shorted FeCAP made of (111)-oriented Pca21 HfO$_{2}$ and Ru(0001) electrodes, 6 cation planes thick, hcp Ru strained to fit the film, abrupt single-domain model, polarization counted from cubic fluorite, with 1/2 H added for each outermost cation at its top interface, polarized away from the top interface, planes counted from the interface that the polarization points away from
functional: r²SCAN+rVV10
remark: not checked against measurements
mean QTAIM charge of the cations in cation plane 1: 2.60 e
mean QTAIM charge of the cations in cation plane 2: 2.66 e
mean QTAIM charge of the cations in cation plane 3: 2.66 e
mean QTAIM charge of the cations in cation plane 4: 2.66 e
mean QTAIM charge of the cations in cation plane 5: 2.66 e
mean QTAIM charge of the cations in cation plane 6: 2.52 e

a-In–Ga–Zn–O with cation ratio In:Ga:Zn = 3:1:2, O vacancy with one H 2.7 Å away (charge 0; as H on metal; the missing O was bonded to 1 In, 1 Ga and 2 Zn; the metals nearest to the vacant site are Ga at 1.7 Å, In at 2.0 Å, Zn at 2.8 Å, Zn at 3.0 Å and Zn at 3.0 Å)
functional: HSE06 on r²SCAN geometries
remark: not checked against measurements; a learned potential made the glass; it may ionize in a larger cell; this form is never the stable one in HSE06
In, Ga and H hyperfine-induced ESR width (SD of the full spectrum about its centre): 91.6 mT
standard deviation σ of the entire In, Ga and H hyperfine pattern in ESR after removing the nucleus with the largest contribution: 53.0 mT
spin participation ratio (as a fraction of a cell of about 170 atoms): 0.038

4H-SiC, $\mathrm{Al_{Si}}$–$\mathrm{Mg_{Si}}$ pair, most stable geometry for each charge state
functional: DD-r²SCAN
remark: the spin is unsure; not checked against measurements
lowest principal value of the elastic dipole tensor for q = -1, E$_{F}$ = E$_{VBM}$ (positive = expansive): 13.1 eV
intermediate principal value of the elastic dipole tensor (positive = expansive) for charge state -1, Fermi level at the VBM: 16.8 eV
P$_{1}$ in the -1 charge state for E$_{F}$ = E$_{v}$ (elastic dipole principal values ordered P$_{1}$ ≥ P$_{2}$ ≥ P$_{3}$, positive for dilatation of the crystal): 19.6 eV

Be/Ti co-doped zinc-blende AlN (8.33% Be and 8.33% Ti, as fractions of cation sites), unstressed, disorder represented by a single Al$_{40}$Be$_{4}$Ti$_{4}$N$_{48}$ quasirandom cell
functional: r²SCAN+rVV10
CN_eff(Al): 4.0
average bond distance of Al to its bonded neighbors: 1.888 Å
CN_eff(Ti): 4.0
average bond distance of Ti to its bonded neighbors: 1.911 Å
CN_eff(Be): 3.8
average bond distance of Be to its bonded neighbors: 1.823 Å

reactant complex of the gas-phase reaction Ru(C2H5)Cp(CO)2 + SiCl(OSiH3)3 → Ru(C2H5)Cl(CO)2 + Si(OSiH3)3(cyclo[CHCHCHCHCH]), singlet; second reactant: a molecular model of a chloride; surface modeled: silica
functional: PBE0-D3(BJ)//ωB97X-D3(BJ)
remark: not checked against measurements
enthalpy minus the summed enthalpies of the isolated reactants, all at 298 K: -24.1 kJ/mol

HfZrO$_{4}$ (Pc), $\mathrm{Al_{Zr}}$–$\mathrm{W_{Hf}}$ pair, polar orthorhombic structure, Hf and Zr in alternate (001) atomic planes, charge -1, spin quantum number 1, close to C1 point symmetry
functional: PBEsol on HSE06 geometries
combined contribution of all aluminum atoms to the net spin magnetisation: 0.01 electrons
combined contribution of all hafnium atoms to the net spin magnetisation: 0.05 electrons
combined contribution of all oxygen atoms to the net spin magnetisation: 0.47 electrons
combined contribution of all tungsten atoms to the net spin magnetisation: 1.39 electrons
combined contribution of all zirconium atoms to the net spin magnetisation: 0.09 electrons

β-Si3N4(0001) with 6.0 F and 6.0 NH per nm², C atom (bonded to 3 H and Al; one of 2 alike) of intact adsorbed AlMe2(OiPr), coverage 0.67 per nm²
functional: PBEsol ΔSCF on r²SCAN+rVV10 geometries
remark: its lab check passed, but had no case like this; at best metastable, as a reacted form is lower
BE(C 1s) relative to E$_{vac}$ of the surface prior to adsorption (single-line experimental calibration): 288.45 eV

hydroxylated monoclinic ZrO$_{2}$ ($\bar{1}$11) facet with 4.5 μ-OH groups per nm², surface O atom (bonded to H and Zr, and to Zr of the adsorbate; 0.2 Å above the adsorbate-free surface's top heavy atom) beside the adsorbed product of the step (O)2Zr(NEtMe)2* + H2O → (O)2Zr(NEtMe)(OH)* + HNEtMe (earlier: Zr(NEtMe)4 binds at O-H and loses NEtMe as HNEtMe, then the grafted group loses NEtMe as HNEtMe to another O-H), coverage 0.75 × 10¹⁴ cm⁻²
functional: r²SCAN on r²SCAN+rVV10 geometries
remark: the product may have lower forms
Bader charge on O in the ground state: -1.35 e
Bader charge of O with the core hole (hole charge included): -0.84 e

clean Ru(0001), band of the Ru-F stretch of F bonded to Ru and W (2 modes per cell) at the reacting site after the step WF4* → WF3* + F* (earlier: WF6 dissociates at its bond to F, then the fragment gives F to the face), computational cell 1.0 nm² in area
functional: rev-vdW-DF2
remark: not checked against measurements; the product may have lower forms
IR intensity per cell with the field normal to the surface: 7.5 km/mol

TaSi$_{2}$ (P6$_{2}$22), solute Nb atoms, chemical-potential range limited by precipitation of the pure elements or by vacancies forming spontaneously, without other compounds as competing phases
functional: RPBE on r²SCAN geometries
remark: not checked against measurements
equilibrium E$_{a}$ for interstitial diffusion from the ground-state site, Ta-rich: 6.31 eV
equilibrium E$_{a}$ for interstitial diffusion from the ground-state site, Si-rich: 7.65 eV

uncovered amorphous HfO$_{2}$ surface, etch step NF3(g) → 2 F (each on 1 Hf) + NF (on 1 O), with the surface's Hf-O parted (NF3 breaking its N-F bond), periodic surface cell, 1.19 nm² in area
functional: transition-state theory on r²SCAN+rVV10
remark: not checked against measurements; one patch of a glass that a learned potential made
log10(rate/s⁻¹) per free site, from the gas at 1 Torr and 600 °C: 4.6

gaseous SiHF2I, name: difluoroiodosilane
functional: G0W0@ωB97X-D3(BJ)//ωB97X-D3(BJ)
remark: not checked against measurements
IE of occupied level 10, numbered from the top with degenerate levels merged: 22.1 eV
IE of occupied level 11, numbered from the top with degenerate levels merged: 38.0 eV